Calculated properties

Compound & Space group & Case & Method & Remark & Result \\
\hline
diniobium nitride (Nb$_{2}$N) & P$\bar{3}$1m & niobium vacancy diffusion, host-atom diffusion & r²SCAN & not checked against measurements; activation energies built on it missed their lab check & migration energy in the (001) plane 3.12 eV; E$_{m}$ (3D), upper bound 3.76 eV \\
amorphous In-Ga-O with In:Ga = 3:1 & - & O atom (neighbours Ga at 1.94 Å (which has 6 O), In at 2.06 Å (6 O), In at 2.12 Å (6 O)), defect-free, melt-quenched sample 4, broadened by 1 eV, energy scale aligned to the experimental peak of ZnO & LAK with a full core hole on r2SCAN geometries & not checked against measurements; a learned potential made the glass & O K-edge absorption cross section at the 1st of 4 peaks 0.82 Mb; O K-edge XAS intensity at the top of peak 2 of 4 (as a cross section) 0.74 Mb; maximum cross-section of the 3rd of 4 peaks in the O K-edge absorption spectrum 0.74 Mb; maximum cross-section of the 4th of 4 peaks in the O K-edge absorption spectrum 0.63 Mb \\
amorphous In-Ga-Zn-O (In:Ga:Zn = 2:1:2) & - & In atom (bonded to 5 O; to 6 O without the defect; 2.39 Å from the defect) at an O vacancy holding one H (charge +1; as H on metal; the missing O was bonded to 3 In and 1 Zn; nearest metals Zn at 1.8 Å, In at 2.2 Å, In at 2.4 Å, In at 2.6 Å and In at 3.2 Å) & LAK on r2SCAN geometries & such values missed their lab check, which had only other elements; a learned potential made the glass & ¹¹⁵In nuclear quadrupole coupling constant (C_Q) 283 MHz \\
the reaction SiH3OC(CH3)(CHC(CH3)(O))* → acac* + SiH3* on Co(0001) & - & acac: acetylacetonate & RPBE//rev-vdW-DF2 & the path may rise further; it probably has a faster way to split; only an estimate, as no saddle converged; further bonds break past the saddle; the top lies below the separated reactants or products & E$_{TS}$ relative to the gas-phase reactant 0.14 eV \\
an isolated pair of neutral Pd and Au atoms & - & lowest electronic state found, relative to the separate atoms & scalar-relativistic Hartree-Fock & not checked against measurements & interatomic potential energy U(r) at r = 0.9 Å 450.9 eV; interatomic potential energy U(r) at r = 1 Å 281.7 eV; interatomic potential energy U(r) at r = 1.1 Å 180.2 eV; interatomic potential energy U(r) at r = 1.2 Å 116.9 eV; interatomic potential energy U(r) at r = 1.3 Å 77.70 eV; interatomic potential energy U(r) at r = 1.4 Å 51.38 eV \\
silver (Ag) & Fm$\bar{3}$m & Mo_Ag at the (111) intrinsic stacking fault & RPBE on r2SCAN geometries & not checked against measurements & E$_{seg}$ at the site nearest the fault plane, negative for binding 0.024 eV; ΔE$_{seg}$ (most favorable site near the fault, negative = segregation favored) 0.002 eV \\
O vacancy with 2 neighboring O replaced by 2 N, near the a-HfO$_{2}$/a-In$_{2}$O$_{3}$ interface & - & a-HfO$_{2}$ side of interface 1, d = 5.4 Å & HSE06 & one site in one model; one charge is only metastable; a nearby site is lower; a lower state of another sort isn't counted; includes a wider rearrangement of the stack; this method missed its lab check & trap energy E$_{T}$ − E$_{V}$ for the +3/+2 transition, with respect to the a-In$_{2}$O$_{3}$ valence band 2.60 eV; trap energy E$_{T}$ − E$_{V}$ for the +2/+1 transition, with respect to the a-In$_{2}$O$_{3}$ valence band 4.18 eV; trap energy E$_{T}$ − E$_{V}$ for the +2/0 transition, with respect to the a-In$_{2}$O$_{3}$ valence band 2.81 eV \\
low-density amorphous InGaZnO$_{4}$ (5.53 g/cm³) & - & Zn atom (bonded to 3 O at 1.87 to 2.04 Å), quenched sample no. 8, free of defects & r²SCAN & such values missed their lab check; a learned potential made the glass; the sign means little, as η is near 1 & ⁶⁷Zn quadrupolar coupling constant C_Q 45.7 MHz; η$_{Q}$ 0.92 \\
Ge-Ge bond cleavage in GeH(OH)$_{2}$-GeH$_{3}$ (a cluster model of germanium) by OH⁻ in aqueous solution & - & 3 extra explicit H2O, [etchant] = 1 M, associative pathway & PBE0-D3(BJ)/SMD//B3LYP-D4 & this method missed its lab check; ωB97M-V's barriers for Ge and SiGe are far above those from measured etch rates & largest free energy barrier at 25 °C measured from the reactants or any preceding minimum 71.9 kJ mol⁻¹; log10 of the per-bond transition state theory rate in s⁻¹ at 25 °C in 1 M etchant 0.2 \\
the gas-phase dissociative ionization e⁻ + GaMe2(OH) → GaMe(OH) + CH3⁺ + 2 e⁻ & - & - & r2SCAN-D4//ωB97X-D3(BJ) & not checked against measurements & thermodynamic threshold energy at 0 K 13.06 eV \\
short-circuited metal-insulator-metal stack (metal: Pt(111), insulator: wurtzite ZnO(0001)) & - & 8 cation planes thick, fcc Pt strained to fit the film, abrupt single-domain model, at the interface that the polarization points toward & r2SCAN+rVV10 & not checked against measurements & interfacial Zn–Pt contact density (Zn in the film, Pt in the electrode) 25.9 per nm²; minimum Zn(film)–Pt(electrode) interatomic distance d$_{min}$ 2.54 Å; avg. contact length, film Zn to electrode Pt 2.72 Å \\
rutile cell of 8 TiO$_{2}$ formula units in which 1 Al and 1 Ta occupy Ti sites & - & most stable candidate in the search, 0% biaxially strained (110) layer with Cm symmetry, rutile prototype axes with b ≥ a, monodomain at 0 K with no strain relaxation & r2SCAN+rVV10 with PBEsol's Born charges and ε∞ & this method missed its lab check; for one orientation of the dopants; seems to include a switch that may be irreversible; the cell is polar, so this may be a frozen ferroelectric's response; r2SCAN+rVV10 missed a lab check of how strain shifts anatase's soft mode; undoped rutile TiO2 comes out much too soft & induced out-of-plane polarisation at a field of 1 MV/cm, in the softer sense 22.84 μC cm⁻²; electrostatic energy density stored at 1 MV/cm in the dielectrically softer direction along the film normal 6.74 J/cm³ \\
polar orthorhombic (Pca21) HfO$_{2}$ with Ca on 9.38% of the cation sites and compensating vacancies on 4.69% of the O sites & - & mechanically free, single Hf$_{29}$Ca$_{3}$O$_{61}$ SQS, monodomain, long axis as 1, polarization as 3, sign of P taken from the fluorite reference & PBEsol & not checked against measurements; the polar phase is strongly distorted; a more distorted form of the stress-free polar phase is lower & elastic stiffness constant C$_{11}$ 303 GPa; elastic stiffness constant C$_{22}$ 372 GPa; elastic stiffness constant C$_{33}$ 379 GPa; elastic stiffness constant C$_{23}$ 129 GPa; elastic stiffness constant C$_{13}$ 108 GPa; elastic stiffness constant C$_{12}$ 127 GPa \\
V_O defect in the interface region of a-Al$_{2}$O$_{3}$ on a-InGaZn$_{4}$O$_{7}$ & - & distance to interface 2 = 6.7 Å, in a-InGaZn$_{4}$O$_{7}$, nearest neighbors 1 × Ga, 1 × In, 1 × Zn & HSE06 & one site in one model; shallow levels aren't counted; a lower structure may be missing & thermodynamically stable charge state with E$_{F}$ at the valence band maximum of amorphous InGaZn$_{4}$O$_{7}$ 2 e; equilibrium charge state at E$_{F}$ = E$_{C}$ in a-InGaZn$_{4}$O$_{7}$ 0.00 e \\
silicon (Si) & - & substitutional gold adjacent to interstitial fluorine, total magnetization (μB): 0 for q = +2, 1 for q = +1 & r²SCAN & it has rearranged away from the named sites; one charge would lose its carrier to a band; such energies were too low in their lab check & vertical transition energy for radiative electron capture, initial charge state +2 0.76 eV \\
gas-phase dissociative electron attachment e⁻ + CF3CF2CH3 → CF3CF2CH2⁻ (much stretched) + H & - & parent molecule: 1,1,1,2,2-pentafluoropropane & PBE0-D3(BJ)//ωB97X-D3(BJ) & not checked against measurements & thermodynamic threshold energy at 0 K 2.74 eV \\